r2SCAN+rVV10 gives CsHf2Te3Se (P21/m) a ρ of 6.44 g/cm^3, an energy relative to competing phases of -9 meV atom⁻¹, an E_coh of 4.70 eV/atom and a density of states at the Fermi level of 0.36 per eV per atom.
r2SCAN+rVV10 predicts that Tl3MgCdTa3O14 (R-3m) has a ρ of 9.04 g/cm^3, an energy relative to competing phases of 47 meV atom⁻¹ and an E_coh of 5.59 eV/atom.